Computed values

When IrPtO4 [No. 65] is calculated with vdW-DF, the density of states within about 0.4 eV of the Fermi level is 0.608 states/eV per atom.